Simulation summary

3-layer stack of H-MoTe2 in AbA CaC AcA stacking, stacking listed bottom to top, anions in uppercase; DFT-LDA (remark: not checked against measurements); mean electrostatic potential at layer 2's atoms minus layer 1's (from the bottom): 77.5 mV; mean electrostatic potential at layer 3's atoms minus layer 2's (from the bottom): -10.6 mV
a 5-layer stack of BN in Ab Bc Ab Ba Ac stacking, sites lettered from the bottom, anions in capitals; HSE06 on r2SCAN+rVV10 geometries (remark: not checked against measurements); mean electrostatic potential at layer 2's atoms minus layer 1's (from the bottom): 129.6 mV; mean electrostatic potential at layer 3's atoms minus layer 2's (from the bottom): -111.2 mV; mean electrostatic potential at layer 4's atoms minus layer 3's (from the bottom): -0.6 mV; mean electrostatic potential at layer 5's atoms minus layer 4's (from the bottom): 88.9 mV
3L MoSe2 (AbA/BcB/CbC), stacking listed bottom to top, anions in uppercase; HSE06 on r2SCAN+rVV10 geometries (remark: not checked against measurements); mean electrostatic potential at layer 2's atoms minus layer 1's (from the bottom): -38.4 mV; mean electrostatic potential at layer 3's atoms minus layer 2's (from the bottom): -8.5 mV
5-layer stack of MoS2 in AbA BcB CaC BcB CbC stacking, stacking listed bottom to top, anions in uppercase; HSE06 on r2SCAN+rVV10 geometries (remark: not checked against measurements); mean electrostatic potential at layer 2's atoms minus layer 1's (from the bottom): -43.4 mV; mean electrostatic potential at layer 3's atoms minus layer 2's (from the bottom): -50.6 mV; mean electrostatic potential at layer 4's atoms minus layer 3's (from the bottom): 49.6 mV; mean electrostatic potential at layer 5's atoms minus layer 4's (from the bottom): -6.7 mV